Calculated properties

Formula & Space group & System & Functional & Remark & Result & experiment \\
\hline
ZnInGeAs$_3$ & No. 8 & - & DFT-PBEsol & - & V/N 24.2 Å³ per atom & - \\
intermetallic V$_3$Mo & No. 225 & - & DFT (r2SCAN) & - & V/N 13.8 Å³ per atom & - \\
alpha-MoB & - & (100) surface plane, film thickness 4.7 Å & hybrid DFT (HSE06) & - & calculated E$_{gap}$ 0.00 eV & bulk MoB (α, I41/amd): band gap 0 eV (metallic, no gap) \\
tetragonal Ge2 Pd2 U1 (100) surface & I4/mmm & 6.1 Å slab & DFT-PBEsol & not the ground state & E$_{surf}$ 1.66 J m-2 & - \\
calcium yttrium hafnium arsenide CaY$_2$HfAs$_4$ & No. 10 & La dopant on a Ca site, site fraction 1/4 & mBEEF & doubtful: it includes the strain energy of another functional's geometry & ΔE$_{sub}$ -0.85 eV & - \\
BaPb3Mg2F12 & Amm2 & - & DFT-PBEsol & doubtful: the cell and its end members may not have kept one structure & ΔH$_{mix}$ relative to Ba$_2$MgF$_6$ (I4/mmm) and Pb$_2$MgF$_6$ (I4/mmm) -10.97 meV/atom & - \\
Pb2CoWO6 & C2/m & Ga substituting for Co, 1 in 4 & r2SCAN+rVV10 & not the ground state; doubtful: the run may have ended in a false, metastable or unconverged electronic or spin state & largest atomic spin magnetic moment 2.552 Bohr magnetons & - \\
copper nickel oxide CuNiO$_2$ & No. 12 & - & DFT (LDA) & - & near-Fermi-level density of states (DOS, window half-width ≈ 0.4 eV) 0.590 states/eV per atom; spin polarization around the Fermi energy 48.48 %; largest atomic spin magnetic moment 0.617 Bohr magnetons & - \\